epsilon-InAu3 (biaxial ε_∥ = +1.5%, (001) plane) was studied in vdW-DF-cx, where its near-Fermi-level density of states (DOS, window half-width ≈ 0.2 eV) equals 0.321 states/eV per atom.
Within HISS, Sc4GeSe3 in Cmmm (remark: without LO-TO splitting) is found to have a top zone-centre optical mode of 272 1/cm.
Within MACE-MPA-0 (machine-learned potential), BiLuH2O2S2 in Pm is found to have a softest optical mode frequency at q = 0 (negative if unstable) of 53.55 1/cm.
Fe2Ga2S5 in P-3m1 was studied in rVV10 (remark: not the ground state), where its E_form equals -0.52 eV per atom.
ReLiO4 in I4_1cd was studied in r²SCAN, where its compression modulus equals 30 GPa.
AlFeNaH6 in P312 was studied in WC, where its conduction-band effective mass equals 1.11 m0.
Within r²SCAN, CaV2O6 in P-31m is found to have a mean atomic volume of 11.8 Å^3/atom.
SrAsH in R3m (biaxial ε_∥ = -1.5%, (0001) plane) was studied in r2SCAN+rVV10, where its mean atomic volume equals 21.7 Å^3/atom.